Calculated properties

Crystal, Space group, System, Method, Remark, Result
"TiO₂ (anatase, 8 f.u.) with 2 of the Ti sites occupied by Al and 1 of the O sites vacant", -, "lowest arrangement found, stress-free, space group P-1, the ideal anatase cell's axes a ≤ b", PBEsol on r2SCAN+rVV10 geometries, this method missed its lab check; the anatase cell is partly reconstructed; a lower form of the anatase cell exists, optical dielectric constant along the a axis 5.53; b-axis optical permittivity 5.55; ε^∞_cc 5.57
free-standing (001) slab of polar orthorhombic (Pca21) HfO₂ with 6 cation layers, -, "polar axis c, with 1 HCl taken up on each face per 26 Å² cell, faces named by its polarization as cut", LDA on r2SCAN+rVV10 geometries, "not checked against measurements; the film left that phase as it relaxed, and what it became depends on the search", "surface excess energy per unit area relative to the parent crystal and gaseous HCl at 0 K, averaged over both sides 0.328 J/m²; relative energy (references: bulk monoclinic P21/c and free HCl, 0 K) 138.0 meV per cation"
wurtzite ZnO with 25% Sr on the cation sublattice, -, "stress-free, one quasi-random Zn36Sr12O48 cell, single domain", DFT (LDA), "the same calculation in r2SCAN+rVV10 missed its lab check; uncertain, as one strain is very soft", d33 24.5 pm/V; d31 -12.7 pm/V; d15 -22.9 pm/V
the gas-phase dissociative electron attachment e⁻ + TiCl(OH) → TiCl + OH⁻, -, -, CCSD(T)//ωB97X-D3(BJ), not checked against measurements, minimum energy thermochemically required for the reaction at 0 K 3.71 eV
gaseous Mo(CO)(CNMe)⁻, -, "doublet, anion of: carbonyl(methyl isocyanide)molybdenum", ωB97M-V//ωB97X-D3(BJ), -, electronic spin-state splitting E_quartet − E_doublet 0.30 eV
Si(SiH₃)(SnH₃)(OH)–SiH₃ in an aqueous environment, -, before any attack on the bond shown by the dash, ωB97M-V/SMD//B3LYP-D4, -, Wiberg bond order between the central Si and the leaving Si 0.96; charge of the central Si in Knizia's intrinsic atomic orbital scheme 0.45 e; leaving Si atom charge (IAO) 0.36 e; orbital energy of the HOMO -8.890 eV; E(LUMO) (may correspond to a diffuse state) 0.671 eV
aqueous [RuF(OH)₃(H₂O)₂] complex, -, "octahedral, triplet", ωB97M-V/SMD//B3LYP-D4 with no outer waters, -, WBI of the Ru-F bond 0.46; minimum ruthenium–hydroxide Wiberg bond index 0.71; largest Ru–hydroxide Wiberg bond order 0.74; lowest Ru–H2O bond order (Wiberg) 0.24; highest WBI among the Ru–H2O bonds 0.25
a-InGaZnO₄ functionalized with OH at 6.9 groups/nm², -, "C atom (bonded to H, N and C; one of 2 alike) of intact adsorbed pyridine, coverage 0.86 per nm²", r2SCAN ΔSCF on r2SCAN+rVV10 geometries, "not checked against measurements; one small patch, and a learned potential made the glass; the surface is metastable, as it has a lower form; a bond of the surface opens", "core-level C 1s binding-energy shift (relative to C bonded to H, N and C in gaseous pyridine) -0.36 eV; initial-state part of the C 1s shift (relative to C bonded to H, N and C in gaseous pyridine) 0.83 eV; final-state (screening) part of the C 1s shift (relative to C bonded to H, N and C in gaseous pyridine) -1.19 eV"
silicon-I, -, "C–C complex (Cᵢ–Cᵢ), charge -1, C2h symmetry", RPBE at r2SCAN's lattice, -, "mean distance from C to 3 Si neighbours (for the defect's C with the shorter distance to its nearest Si, 64-site cell, one k-point) 1.806 Å; mean distance from C to 3 Si neighbours (for the defect's C with the longer distance to its nearest Si, 64-site cell, one k-point) 1.806 Å"
amorphous HfO₂ on an amorphous Al₂O₃ substrate, -, O atom (bonded to 2 Al at 1.85 to 2.04 Å and 1 Hf at 2.19 Å; 2.3 Å from the defect's centre; 1.2 Å into the amorphous Al2O3 from the interface) at an O vacancy (charge +2; 0.5 Å into the amorphous Al2O3 from the interface) in a stack, HSE06 ΔSCF, atoms' shifts narrowly missed their lab check; one small model of the interface; includes a wider rearrangement of the stack; the band offset between the layers probably has the wrong sign, O 1s binding energy shift relative to the average inside the defect-free amorphous HfO₂ 1.85 eV
adsorbed SiBr₂Cl on Si-terminated NbSi₂(101̄2), -, -, rev-vdW-DF2, "some starts fell apart, so it may be short-lived", "shortest interfacial Si–Nb bond, adsorbate Si to surface Nb 2.58 Å; shortest interfacial Br–Nb bond, adsorbate Br to surface Nb 2.97 Å; d_Cl–Si of the adsorbed species 2.10 Å; longest Si-Br bond length in the adsorbate 2.43 Å"
amorphous Al₂O₃ with 7.2 OH per 100 Å² of surface, -, "reaction O-H* + MoCl5 → O-MoCl4* + HCl at a full inhibitor layer of iodoethane (bound by EtI + H* → C2H5* + HI; 4.5 per nm²), less one molecule per cell,, 1.11 nm² cell, gas at 10 Pa", transition-state theory on HSE06-D3(BJ)//r2SCAN+rVV10, not checked against measurements; one patch of a glass that a learned potential made; the slab has a lower form; with estimated vibrations, "activation energy of the reaction from the adsorbed state, from the local Arrhenius slope at 400 °C 0.53 eV; log10 of the forward rate constant from the adsorbed state (s⁻¹) at 400 °C 7.6; decadic logarithm of the reverse reaction rate constant, k in s⁻¹, at 400 °C 6.8; log10 of the reaction probability per impingement at T = 400 °C -3.7"
dipolar dissociation (DD) channel e⁻ + ZrCl₂Br₂ → Br⁻ + [ZrCl₂Br]⁺ + e⁻ (gas phase), -, -, CCSD(T)//ωB97X-D3(BJ), not checked against measurements, minimum energy thermochemically required for the reaction at 0 K 8.75 eV
nickel disilicide, Fm3̄m, off-center N_Si, LAK + defect scattering theory, not checked against measurements; the real crystal may never be dilute in its defects; a host atom left its site as it relaxed, residual resistivity per atomic percent in the dilute limit 29.9 μΩ cm per at.%
isolated neutral In–Pb atom pair, -, "lowest electronic state found, spin-unrestricted", scalar-relativistic r2SCAN, -, number of spin-up minus spin-down electrons with the atoms 1.5 Å apart 1; number of spin-up minus spin-down electrons with the atoms 1.6 Å apart 1; number of spin-up minus spin-down electrons with the atoms 1.8 Å apart 1; number of spin-up minus spin-down electrons with the atoms 2 Å apart 1; number of spin-up minus spin-down electrons with the atoms 2.2 Å apart 3; number of spin-up minus spin-down electrons with the atoms 2.4 Å apart 3
wurtzite Al0.75Sc0.25N with Zn on 2.08% of the cation sites and O on 2.08% of the anion sites, -, "stress-free, one quasi-random Al35Sc12ZnN47O cell", DFT-PBEsol, the same calculation in r2SCAN+rVV10 missed its lab check, kt² 17.8 %
gas-phase reaction Ti(NH2)3(NMe2) → Ti(NH2)2(NMe2) + NH2, -, -, a collision-limit estimate on PBE0-D3(BJ), not checked against measurements, upper limit of log10 k∞ (k∞ in s⁻¹) at 200 °C -20.2; upper limit of log10 k∞ (k∞ in s⁻¹) at 300 °C -13.5; upper limit of log10 k∞ (k∞ in s⁻¹) at 400 °C -8.8
isolated neutral In–Ta atom pair, -, "lowest electronic state found, spin-unrestricted", scalar-relativistic CCSD(T), unlike r2SCAN's, number of spin-up minus spin-down electrons with the atoms 1.6 Å apart 2; number of spin-up minus spin-down electrons with the atoms 1.8 Å apart 0.00; number of spin-up minus spin-down electrons with the atoms 2 Å apart 0.00; number of spin-up minus spin-down electrons with the atoms 2.2 Å apart 0.00; number of spin-up minus spin-down electrons with the atoms 2.4 Å apart 4
gaseous Mo(NtBu)2Cl, -, name: bis(tert-butylimido)chloromolybdenum, ωB97M-V//ωB97X-D3(BJ), -, Mo 4d contribution to the orbital from which the electron is removed in vertical ionisation 64 %; Mo 5s contribution to the orbital from which the electron is removed in vertical ionisation 18 %; N 2p contribution to the orbital from which the electron is removed in vertical ionisation 9 %; RMS radius of the orbital vacated by vertical ionization 1.5 Å
dissociation of adsorbed SiH₃Cl into adsorbed SiH₂Cl and H on Mo(111), -, -, optB88-vdW//rev-vdW-DF2, not checked against measurements, reaction energy with each species adsorbed separately -1.37 eV
the gas-phase ion-pair formation e⁻ + CHF2I → CHFI⁺ + F⁻ + e⁻, -, -, B2GP-PLYP-D3(BJ)//ωB97X-D3(BJ), not checked against measurements, minimum energy thermochemically required for the reaction at 0 K 9.58 eV
"In-Ga-Zn oxide (amorphous, 3:2:1 metal atomic ratio)", -, "In atom (bonded to 6 O; 3.05 Å from the defect) at an O vacancy holding one H (charge -1; as H on metal; the missing O was bonded to 2 In and 2 Ga; nearest metals In at 2.0 Å, In at 2.3 Å, Ga at 2.3 Å, Ga at 2.3 Å and In at 2.9 Å)", LAK on r2SCAN geometries, "such values missed their lab check, which had only other elements; a learned potential made the glass; it may ionize in a larger cell; metals trap two of the electrons, and in HSE06 such forms are almost never as stable as charge +1", C_Q(¹¹⁵In) -306 MHz
amorphous TiO2, -, "one Ne atom, at one cell's lowest site, centred 2.43 Å from the nearest atom of the undisturbed glass, closest contact Ne to O 2.56 Å", r2SCAN on r2SCAN+rVV10 geometries, not checked against measurements; a learned potential made the glass, "solution energy (relative to the free gas, negative if bound) 0.27 eV"
vapor-phase conversion of Ir(CH₂CHCH₂)(CO)₃ into IrH(CH₂CHCH₂)(NH₂)(CO)₃ via NH₃ oxidative addition, -, -, PW6B95-D3(BJ)//ωB97X-D3(BJ), the same calculation in ωB97M-V missed its lab check on transition metals' reaction enthalpies, enthalpy of reaction at 298 K 104.3 kJ/mol